At the DFT (PBEsol) level, TaP (space group P-6m2) shows a cell volume per atom of 15.5 Å^3/atom.
At the DFT (PBE) level, the (100) surface of InAgTe2 (space group P-421m) (7.3 Å film) shows a valence band maximum below the vacuum level of 5.08 eV.